First-principles data

## Ir2PdAl3 (P4/mmm)
GGA-PBEsol results
lowest optical phonon at the zone centre (negative if imaginary): 82.65 cm⁻¹
resistivity from phonons at 300 K (in the basal plane): 7.486 μΩ cm
resistivity from phonons at 300 K (along c): 5.479 μΩ cm
electron-phonon coupling constant λ: 0.234
electrons' mean free path at 300 K: 35.46 nm